DFT results

Crystal	Symmetry	System	Method	Calculated band gap [eV]
Ni₂CuIn	I-4m2	(100) surface plane, 9.3 Å thick layer	TASK	0.00
La₂Ni₂O₅	P4₂/m	(101) surface plane, 8.3 Å thick layer	HISS+SOC	3.51